Computed values

## CoAuIn3 [P3m1], (11-20) surface, 4.5 Å film
HISS results
density of states within about 0.2 eV of the Fermi level: 0.353 states/eV per atom

## ScAgGa [P63/mmc]
HSE results
calculated band gap: 0.0 eV

## orthorhombic MgZn2S2Te [Imm2], lithium substituting for magnesium, sublattice concentration 1/5
LDA results
remark: doubtful: it includes the strain energy of another functional's geometry
substitution energy: 0.3 eV

## hexagonal RbAlPH [P63mc]
GGA-PBEsol results
mean electron mass: 0.43 m_e

## tetragonal ordered LaPd2As1.5P0.5 [P-4m2], gold substituting for palladium (site 1 of 3), sublattice concentration 1/16
r2SCAN+SOC results
substitution energy: 0.8 eV

## InAlPSb [Pmm2], neutral Sb-on-P antisite (site 2 of 3), 24-atom cell
HSE results
calculated widest gap near the Fermi level: 1.079 eV
calculated gap between filled and empty levels: 1.079 eV

## Al4PAs2Sb [I-42m], (100) surface, 8.6 Å film
PBEsol+D3(BJ) results
electron affinity: 4.9 eV

## orthorhombic ZrNbTaAu2 [Cmcm]
HSE results
energy of formation: -0.3 eV/atom

## tetragonal Ca2YZn3 [P4/mmm]
GGA-PBEsol results
volume: 23 Å³/atom

## La2PdSi3 [Fmmm], Ba substituting for La (next to 4 Pd and 8 Si), 1 in 8
r²SCAN results
substitution energy: 1.2 eV

## tetragonal MgLaSi2 [I41/amd], (110) facet, 6.0-Å-thick slab
GGA-PBEsol results
surface energy: 1.1 J/m2

## orthorhombic FeAsO4 [Pmn21], (100) facet, 8.7-Å-thick slab
r²SCAN results
remark: not the ground state
net moment: 0.8 μB/atom

## MnIr3 [P63/mmc]
PET-OMat-S (machine-learned potential) results
remark: not the ground state
shear modulus (Hill average): 133.5 GPa
Young's modulus (Hill average): 330.3 GPa
elastic constant C11: 401.8 GPa
elastic constant C12: 83.11 GPa
elastic constant C13: 126.6 GPa
elastic constant C33: 410.5 GPa

## Ni5Al [Cmmm], Pt substituting for Ni (site 2 of 3), 1 in 30
HSE results
remark: doubtful: the cells may be in different spin or electronic states, so their differences needn't come from the stated change
density of states within about 0.4 eV of the Fermi level: 0.250 states/eV per atom
spin polarisation near the Fermi level: -8.93 %
net spin moment of the cell: 18.32 μB
largest spin moment on one atom: 0.881 μB

## LaAgOSe [P4/nmm], neutral La interstitial, 32-atom cell
HSE results
calculated widest gap near the Fermi level: 2.362 eV
calculated gap between filled and empty levels: 0.000 eV
net spin moment of the cell: 1 μB
largest spin moment on one atom: 0.162 μB

## 4Hc-TaSe2 [P63mc], Ti substituting for Ta (site 1 of 2), 1 in 16
HSE06+D3(BJ) results
remark: doubtful: the cells may differ in a second way, such as a distortion that only some of them made, so their differences needn't come from the stated change
density of states within about 0.4 eV of the Fermi level: 0.438 states/eV per atom

## MnAl, thin (100)-oriented layer, around 8 Å in thickness, indices relative to the ordered structure's axes
HSE results
remark: doubtful
work function: 4.7 eV

## Cd3HgS2Se2 [R3m]
PET-MAD-S 1.6+D3(BJ) (machine-learned potential) results
energy of formation: -0.6 eV/atom

## monoclinic In2GaSb3 [P21], cadmium substituting for gallium, sublattice concentration 1/4
HSE results
calculated gap between filled and empty levels: 0.000 eV

## orthorhombic ordered In0.5Ga0.5Se [Pmn21]
AM05 results
energy of formation: -0.5 eV/atom

## tetragonal Sr2Pd4Zn3Al [P-4m2], thallium substituting for aluminum, sublattice concentration 1/4
HSE results
density of states within about 0.4 eV of the Fermi level: 0.344 states/eV per atom

## tetragonal ordered Ba0.5Sr0.5Ga3Al0.75In0.25 [I4mm]
PET-OMat-S (machine-learned potential) results
transverse speed of sound in a polycrystal: 2.118 km/s
elastic Debye temperature: 246.4 K

## trigonal Ti3Pt2NiSi3 [P3m1]
r2SCAN+rVV10 results
hole mass (harmonic mean over directions): 1.996 m_e

## tetragonal HfPt2Ag [P4/mmm], neutral platinum on the hafnium site, calculated in a cell of 32 atoms
r²SCAN results
density of states within about 0.4 eV of the Fermi level: 0.305 states/eV per atom